Calculated properties

[vdW-DF2] HfSeTe (space group P3m1, no. 156), 2D sheet, 3-layer slab: density of states within about 0.2 eV of the Fermi energy = 0.182 states/eV per atom
[PBEsol] Ge2MoSi4W2 (1 0 0) surface (space group Fmm2, no. 42), 6.9 Å thick: density of states within about 0.2 eV of the Fermi energy = 0.662 states/eV per atom
[r2SCAN] TiTaNbC3 (space group P3m1), (11-20) surface, 9.3 Å film: density of states within about 0.2 eV of the Fermi energy = 0.358 states/eV per atom
[r2SCAN] CoAuIn4 intermetallic (space group R-3m, no. 166), (11-20) slab, 4.5 Å thick: density of states within about 0.2 eV of the Fermi energy = 0.660 states/eV per atom
[LDA] WRuO4, (100) film, about 10 Å thick ({110} on the underlying tetragonal axes), with Se for the outermost O: density of states within about 0.2 eV of the Fermi energy = 0.566 states/eV per atom, spin polarisation near the Fermi level = -13.72 %, largest atomic spin magnetic moment = 0.431 μB
[PBE] beta-AlNi (1 1 0) surface, 14.3 Å thick: density of states within about 0.2 eV of the Fermi energy = 0.514 states/eV per atom
[PBEsol] anatase IrO2 (0 0 1) surface (space group I41/amd, no. 141), 7.2 Å thick: density of states within about 0.2 eV of the Fermi energy = 0.818 states/eV per atom
[vdW-DF-C09] zirconium nitride (ZrN), thin (10-10)-oriented layer, t ≈ 8 Å, outermost Zr atoms replaced with Ta: density of states within about 0.2 eV of the Fermi energy = 0.328 states/eV per atom